Calculated properties

PBEsol on HSE06 geometries run on m-O₂Zr, Sc_Zr-Nb_Zr associate, charge +1, spin 1/2, about C1 symmetry, nucleus: Sc with 7 O at 2.12 to 2.31 Å, part of the defect, 2.2 Å from the atom with the most spin (remark: transition-metal guests' couplings missed their lab check; a lower, rearranged state exists) finished: isotropic ⁴⁵Sc hyperfine coupling a = -8.70 MHz, axial ⁴⁵Sc hyperfine coupling b (A∥ = a + 2b) = 0.36 MHz
HSE06 run on AlSb, Auᵢ center (remark: a lower state may be missing; spin-orbit coupling matters here, and is left out; less sure for a partly filled d or f shell; this method missed its lab check) finished: transition level above valence band (+1/-1) = 1.00 eV, transition level below conduction band (+1/-1) = 0.75 eV
HSE06 on r²SCAN geometries run on In-Ga-O in the amorphous phase (In:Ga at. ratio 1:2), O atom (bonded to 1 In and 3 Ga; 3.48 Å from the defect) at an O vacancy (charge +2; the missing O was bonded to 1 In and 2 Ga; nearest metals Ga at 1.7 Å, Ga at 2.0 Å, In at 2.5 Å, Ga at 3.0 Å and Ga at 3.0 Å) (remark: such values missed their lab check; a learned potential made the glass) finished: quadrupole coupling C_Q of ¹⁷O = 1.71 MHz
harmonic transition-state theory on r²SCAN+rVV10//rev-vdW-DF2 run on reaction Al(CH3)* → Al* + CH3* on Al/Cu-terminated η2-CuAl(001) (axes b < c < a) (remark: the same calculation in rev-vdW-DF2 missed its lab check on barriers) finished: log10 of the forward rate constant in s⁻¹ (200 °C) = 7.3, log10 of the forward rate constant in s⁻¹ (300 °C) = 8.1, log10 of the forward rate constant in s⁻¹ (400 °C) = 8.7, log10 of the backward rate constant in s⁻¹ (300 °C, per site at unit coverages) = 7.7
RPBE//r²SCAN+rVV10 run on fluorinated (0001) surface of α-Al₂O₃, with terminal and bridging F at 5.1 and 5.1 nm⁻² respectively, etch step *AlF2 + *O + HF(g) + H2O(g) → *AlF2-F + *O-H + H2O(g) (HF splitting its H-F bond over AlF2 and O, with H2O as the proton's relay), 1.37 nm² cell (remark: not checked against measurements) finished: reaction energy (from the separated reactants to the separated products, at the best site found) = -0.28 eV
r²SCAN with semicore states run on amorphous In-Ga-Zn-O (In:Ga:Zn = 1:3:2), O atom (bonded to 2 Ga and 1 Zn at 1.85 to 2.04 Å), defect-free, quenched sample 6 (remark: such values missed their lab check; a learned potential made the glass) finished: quadrupole coupling C_Q of ¹⁷O = 5.67 MHz
r²SCAN+rVV10 run on single Al adatom at a close-packed step of Pt(100) (remark: the program warned about an electronic state) finished: distance to the nearest Pt atom (at the step's foot) = 2.44 Å, Bader charge (at the step's foot) = 1.90 e, magnitude of its Hirshfeld spin moment (at the step's foot) = 0.00 μB
RPBE//rev-vdW-DF2 run on reaction SiH3Cl* → SiH2Cl* + H* on Si-terminated MnP-type RhSi(011) (axes b < a < c) precovered with 4.4 CH2CHCH2 per nm², 1.58 nm² cell (remark: the layer rearranges into a higher form than its reference, and a lower one may exist; DFT didn't follow the whole path) finished: reverse activation barrier from the separately adsorbed products = 1.38 eV, energy of the transition state relative to the gas-phase reactant = 1.53 eV